1. L21 MnCo2Al, Pb on the Mn site, site fraction 1/8: BEEF-vdW D(E) averaged from about 0.4 eV below to about 0.4 eV above E_F 0.716 states/eV per atom, spin polarisation near the Fermi level 43.66 %, total spin moment m_s of the cell 29.39 μ_B, largest local spin magnetic moment μ_spin 2.877 μ_B